Q: What does r2SCAN+rVV10 give for C₂₀H₃₁N₈O₁₁V₃Zn₂(010) surface (P1) (C termination above O, 3 H (out of 4 H) and N, from the bulk band edges)?
A: The E_vac − E_VBM is 6.69 eV.

Task: estimate the r2SCAN+rVV10 result for C₇H₃AgN₂O₆(011) surface (P2₁/c) (O (out of CO₂) termination above O (out of C₃O₂), N, O, CH, H, CON, C, H, C₃O (out of C₃O₂), CO (out of CO₂) and CNH, from the bulk band edges).
Answer: E_vac − E_VBM 6.77 eV